{"compound": "CuRhMg₂Sb₂", "space_group": "P4̄m2", "method": "r2SCAN", "magnetic moment per atom [μ_B/atom]": 0.00}
{"compound": "Cr₄La₃SrO₁₂", "space_group": "Cm", "method": "r2SCAN", "atomic volume [Å³/atom]": 11.5}